Simulation summary

Crystal  Symmetry  System  Functional  Remark  Result
TaN  #189  Bi diffusion via vacancies, on Ta's site, paired with a vacancy of Ta, rich limits set by the pure elements or spontaneous vacancies, ignoring other compounds  r2SCAN meta-GGA  this method missed its lab check; may not be converged with the cell's size; diffusion in real samples may be far faster  activation energy of diffusion with equilibrium vacancies, Ta-rich 7.65 eV; activation energy of diffusion with equilibrium vacancies, N-rich 4.95 eV
Ni2Si  #62  Mn diffusion via vacancies, on Ni's site, paired with a vacancy of Ni, axes b < a < c, rich limits set by the pure elements or spontaneous vacancies, ignoring other compounds  r2SCAN meta-GGA  this method missed its lab check; diffusion in real samples may be far faster  activation energy of diffusion with equilibrium vacancies, Ni-rich 2.49 eV; activation energy of diffusion with equilibrium vacancies, Si-rich 1.70 eV
NbN  #187  La diffusion via vacancies, on Nb's site, paired with a vacancy of Nb, rich limits set by the pure elements or spontaneous vacancies, ignoring other compounds  optB86b-vdW on r²SCAN geometries  the same calculation in r2SCAN missed its lab check; diffusion in real samples may be far faster  activation energy of diffusion with equilibrium vacancies, Nb-rich 5.65 eV; activation energy of diffusion with equilibrium vacancies, N-rich 2.98 eV
RhSi  #62  Co diffusion via vacancies, on Si's site, paired with a vacancy of Si, axes b < a < c, rich limits set by the pure elements or spontaneous vacancies, ignoring other compounds  PBEsol on r²SCAN geometries  the same calculation in r2SCAN missed its lab check; diffusion in real samples may be far faster  activation energy of diffusion with equilibrium vacancies, Rh-rich 1.91 eV; activation energy of diffusion with equilibrium vacancies, Si-rich 3.68 eV